Computed values

* Hf3ZrSe8 (space group P2/m), P substituting for Se (site 2 of 4), 1 in 16: rev-vdW-DF2 substitution energy E_sub 1.8 eV